Calculated properties

compound; space group; case; functional; remark; result
bare aluminum (111) substrate; -; gain peak (mostly the antisymmetric C-H stretch of CH2 bonded to C and Ru) in the infrared difference spectrum (after less before, reacting groups only, field normal to the surface, 20 cm-1 line width) of the step Ru(dmbd)(CO)3 → Ru(dmbd)(CO)2* + CO* (dmbd = 2,3-dimethylbutadiene), supercell cross-section 1.1 nm²; r2SCAN+rVV10; "not checked against measurements; the product may have lower forms"; IR intensity gain per cell, expressed as a single line of equal peak height 2.3 km/mol
OH-saturated 4H-SiC(0001) surface, one OH per top Si; -; reaction O-H* + InMe3 → O-InMe2* + CH4 (first ligand exchange), slab area 0.98 nm² per cell; r2SCAN+rVV10; "this method missed its lab check on barriers; on the hexagonally stacked one of this polytype's two terraces"; "barrier height ΔE‡ referenced to the adsorbed reactant state 0.54 eV; ETS relative to the separated reactants -0.17 eV; backward activation energy from the adsorbed product complex 1.76 eV; overall energy barrier including desorption (largest rise from any state to a subsequent one) 0.54 eV"
a single W adatom on Ru(0001) with Zn in a quarter of its top layer; -; -; r2SCAN+rVV10; "this method missed its lab check on metal adatoms; the slab's magnetism may be an artefact; the added element's arrangement is assumed"; Ead, free-atom reference (negative for exothermic adsorption) -6.849 eV
Rh(CO)2 adsorbed on Rh(111) with an I precoverage of 2.5 nm⁻²; -; cell cross-section 1.57 nm^2; optB88-vdW//rev-vdW-DF2; "the same calculation in rev-vdW-DF2 missed its lab check on clean surfaces; a ligand is bound by another atom than usual"; formation energy referenced to solid Rh and gas-phase CH4, H2O and H2 2.39 eV
HBr-treated amorphous Al2O3 (bare before treatment, 9.9 HBr/nm² adsorbed); -; 1.11 nm^2 surface supercell; HSE06//r2SCAN+rVV10; "a rebuilt layer, which a real surface needn't reach; one patch of a glass that a learned potential made"; surface-modification-induced change in vacuum level relative to the electrostatic potential at the slab center 1.79 eV
sixfold-coordinated site on the α-AlF3 (01-12) surface; -; reaction Al* + F* + C2H6(g) → Al(C2H5)* + HF(g) at a top Al atom (originally bonded to 6 F), 1.92 nm^2 surface supercell; RPBE//r2SCAN+rVV10; not checked against measurements; energy change on ligand uptake 2.22 eV
alpha-Ga2O3; R-3c; fluorine interstitial (F_i), net charge -1 e; PBEsol (partly with r2SCAN force constants) + T-matrix; "not checked against measurements; the defect's scattering is probably a little low; a charged defect's resonance can depend on the cell's size"; lowest resonance frequency in phonon scattering from the phase shifts, including broad resonances 3.9 THz
rhombohedral LiNbO3; R3c; gold on the lithium site (AuLi); DD-RSH-CAM; -; "nearest-neighbour Au–O distance, charge state +4 1.95 Å; displacement of Au from the lattice site in charge state +4 0.26 Å; nearest-neighbour Au–O distance, charge state +2 1.99 Å; displacement of Au from the lattice site in charge state +2 0.16 Å; nearest-neighbour Au–O distance, charge state 0 2.20 Å; displacement of Au from the lattice site in charge state 0 0.64 Å"
P42/nmc-phase Hf0.5Zr0.5O2 whose cation sites are 3.12% Zn and whose O sites are 1.56% vacant, the vacancies compensating the dopant; -; epitaxially strained to the (111) plane of the polar phase at +2% biaxial strain, in its own lowest-energy orientation, single Zr16Hf15ZnO63 SQS; PBEsol; "the same calculation in r2SCAN+rVV10 missed its lab check; the tetragonal cell is distorted, and is tetragonal only on average"; ΔE vs. polar Pca21 film 7.8 meV per formula unit
R3m γ-InSe with 2% As_Se (As concentration 3.4×10²⁰ cm⁻³); -; bulk, supercell with neutral dopants, site next to 3 In in the lower (−z) half-layer, fixed undoped r2SCAN+rVV10 lattice, Wyckoff site symmetry 3m, spin-orbit coupling omitted; LAK on r2SCAN+rVV10 geometries; "not checked against measurements; another form is close in energy, and other methods may prefer it"; "band-unfolding weight on the Fermi surface 68 %; As-derived fraction of the band at the Fermi level EF 12 %; fraction of the band on the replaced host atom prior to doping, at the Fermi surface 1.4 %"
otherwise H-covered Si(110); -; band of the antisymmetric deformation of CH3 bonded to Ge (2 modes per cell) at the reacting site before the step CH3* + H* → CH4(g) (at two bonded surface atoms (Ge-CH3 and Ge-H)), 1.3 nm² cell; r2SCAN+rVV10; not checked against measurements; out-of-plane IR intensity per cell 3.2 km/mol
wurtzite AlN co-doped with Ga (16.7% of cation sites) and La (16.7% of cation sites); -; σ = 0, Al32Ga8La8N48 SQS (one configuration), lowest path found for P reversal of 48 f.u., no constraint on the path; HSE06 on r2SCAN+rVV10 geometries; -; calculated bandgap (at the transition state) 3.12 eV
diffusion of the pair of substitutional Al and a vacancy on Ti sites along the Σ11 (113)[1-10] symmetric tilt grain boundary in rock-salt TiN; -; -; r2SCAN; not checked against measurements; migration barrier Em, [33-2] direction 3.06 eV
bare α-quartz SiO2(0001), closed by siloxane bridges; -; "C atom (in C9H24HfN3; bonded to 2 H, N and C; one of 3 alike) of the adsorbed product of the step Hf(NEtMe)4 → Hf(NEtMe)3* + NEtMe*, coverage 0.70 per nm²"; PBEsol ΔSCF on r2SCAN+rVV10 geometries; "not checked against measurements; the product may have lower forms"; C 1s BE shift from C with 2 H, N and C as bonded neighbors in TEMAH vapor 0.09 eV
Al monomer at an A step (square microfacet) on Co(0001); -; -; transition-state theory on r2SCAN+rVV10 with RPBE's prefactor; "this method missed its lab check on barriers; only a scale, as the barrier is under 3 kT"; "rate constant k(25 °C) per path for terrace hops 1.8e+11 s⁻¹; rate constant k(100 °C) per path for terrace hops 2.9e+11 s⁻¹; rate constant k(250 °C) per path for terrace hops 5.1e+11 s⁻¹; rate constant k(400 °C) per path for terrace hops 7e+11 s⁻¹"
hexagonal GaN; -; native nitrogen interstitial paired with scandium on the gallium site (N_i–Sc_Ga), net magnetization 2 μB (q = +1), 1 μB (q = 0); DD-r2SCAN; such barriers missed their lab check, and real ones can be far lower; "Marcus barrier for conduction-band electron capture by the +1 charge state 0.17 eV; classical hole capture barrier at charge 0 from the configuration coordinate diagram 0.16 eV; hole capture barrier from Marcus theory (initial charge state 0) 0.05 eV"
amorphous indium gallium oxide with an atomic In:Ga ratio of 2:1; -; "O atom (bonded to 2 In and 2 Ga; 3.62 Å from the defect) at interstitial H (charge -1; as a hydroxyl; nearest metals In at 2.4 Å, Ga at 2.4 Å, In at 2.6 Å, In at 2.6 Å and In at 3.1 Å)"; r2SCAN; "such values missed their lab check; a learned potential made the glass; metals trap two of the electrons, and in HSE06 such forms are almost never as stable as charge +1; includes a lasting rearrangement of the glass"; "C_Q(¹⁷O) 3.22 MHz; η (EFG) 0.83"
gas-phase ligand-exchange reaction BBr3 + SiH2Cl2 → BHBr2 + SiHBrCl2; -; -; CCSD(T)//ωB97X-D3(BJ); not checked against measurements; molar reaction enthalpy ΔrH at T = 298 K -23.6 kJ mol⁻¹
interfacial diffusion of F along the N-terminated Cu(111)–TiN(111) coincidence boundary; -; periodic interface cell with 4:3 surface cells, 30° between the lattices, TiN strain -2.4% × -2.4%; PBEsol; "the same calculation in r2SCAN missed its lab check; an idealized interface; some host atoms leave their sites in the lowest form"; "energy barrier for interstitial fluorine migration parallel to [-101] 0.46 eV; energy barrier for interstitial fluorine migration parallel to [1-21] 0.46 eV"
wurtzite ZnO; P6_3mc; nitrogen on the oxygen site paired with copper on the zinc site (NO–CuZn), charge -1, C3v symmetry, local vibrational mode: the highest of 2, 2-fold degenerate; r2SCAN; may lie within the host's longitudinal optical band; "mode kinetic energy fraction on the defect N 0.81; mode KE fraction on one Zn at 1.92 Å from defect N (higher of 2 values) 0.03; lesser of the fractional contributions to the mode kinetic energy from the 2 Zn neighbours 1.92 Å away from the N of the defect 0.03"
second saddle point along the reaction path for Ta–O bond rupture by HF in water-solvated TaO(OH)2-OTaO(OH)2 (cluster model for Ta2O5); -; "3 further explicit waters, etchant at 1 mol/L, a path on which the metal first binds the new group; at this point: H transfer"; ωB97M-V/SMD//B3LYP-D4; -; "Wiberg bond order between the central Ta and the leaving O 0.85; charge of the central Ta in Knizia's intrinsic atomic orbital scheme 2.04 e; leaving-oxygen IAO charge -0.83 e"
β-Si3N4(0001) surface with NH2 and NH densities of 6.0 and 6.0 nm⁻², then with 0.7 nm⁻² of HCl added; -; recoil ejection of Si(NH3) from the surface, Si(NH3) given 33.18 eV along the outward surface normal as one unit, bound by 3 Si-N bonds, Si 2.70 Å beneath the top atom, 1.50 nm² cell, T = 0 K, one MD run, leaving fragment counted as the kicked atoms and any ligands that stayed on them, without those that detached; r2SCAN molecular dynamics; -; "total on-site magnetic moment of the departing fragment's atoms at 4.5 fs 0.00 μB; total on-site magnetic moment of the departing fragment's atoms at 9 fs 0.00 μB; total on-site magnetic moment of the departing fragment's atoms at 14.26 fs 0.33 μB; total on-site magnetic moment of the departing fragment's atoms at 19.35 fs 0.12 μB; total on-site magnetic moment of the departing fragment's atoms at 25.39 fs 0.01 μB; total on-site magnetic moment of the departing fragment's atoms at 31.32 fs 0.03 μB"
amorphous gallium zinc oxide with an atomic Ga:Zn ratio of 1:5; -; "O atom (bonded to 4 Zn; 2.55 Å from the defect) at an O vacancy with one H 2.6 Å away (charge -1; as H on metal; the missing O was bonded to 1 Ga and 2 Zn; the metals nearest to the vacant site are Zn at 1.4 Å, Zn at 1.5 Å, Zn at 1.8 Å, Ga at 2.5 Å and Zn at 2.9 Å)"; LAK on r2SCAN geometries; "such values missed their lab check; a learned potential made the glass; it may ionize in a larger cell; metals trap two of the electrons, and in HSE06 such forms are almost never as stable as charge +1"; C_Q(¹⁷O) -2.39 MHz
gas-phase dissociative electron attachment e⁻ + MgCl(NEtMe) → Mg(NEtMe)⁻ + Cl; -; -; r2SCAN-D4//ωB97X-D3(BJ); not checked against measurements; thermochemical reaction threshold ΔE(0 K) 3.82 eV